Simulation summary

amorphous In-Zn-O with In:Zn = 1:2, O atom (bonded to 1 In and 4 Zn; to 2 In and 3 Zn without the defect; 2.77 Å from the defect) at interstitial H (charge -1; as H on metal; nearest metals In at 1.9 Å, In at 1.9 Å, In at 3.1 Å, Zn at 3.1 Å and Zn at 3.2 Å)
functional: HSE06 on r²SCAN geometries
remark: such values missed their lab check; a learned potential made the glass; usually not the lowest form at this charge
¹⁷O NMR quadrupolar coupling parameter C_Q: 3.14 MHz

amorphous Ga-Zn oxide (Ga:Zn = 1:2), O atom (bonded to 2 Ga and 2 Zn; 3.55 Å from the defect) at an O vacancy (charge +2; the missing O was bonded to 1 Ga and 3 Zn; nearest metals Ga at 2.1 Å, Zn at 2.2 Å, Zn at 2.4 Å, Zn at 3.1 Å and Zn at 3.1 Å)
functional: LAK on r²SCAN geometries
remark: such values missed their lab check; a learned potential made the glass
¹⁷O NMR quadrupolar coupling parameter C_Q: -2.06 MHz